crystal, symmetry, system, method, remark, result
α-quartz germanium oxide, "P3_121, No. 152", "Y–N complex (YGe–NO), charge +1, spin 1/2, about C1 symmetry", HSE06, "a lower, rearranged state exists", integrated spin density summed over all Ge sites 0.00 electrons; integrated spin density summed over all N sites 0.69 electrons; integrated spin density summed over all O sites 0.31 electrons; integrated spin density summed over all Y sites 0.01 electrons
Ge (germanium), -, "S-vacancy complex (VGe–SGe), at the measured lattice, charge -1, spin 1/2, about Cs symmetry", PBEsol on HSE06 geometries, probably depends on the cell's size; sensitive to the k-mesh, integrated spin density summed over all Ge sites 0.99 electrons; integrated spin density summed over all S sites 0.01 electrons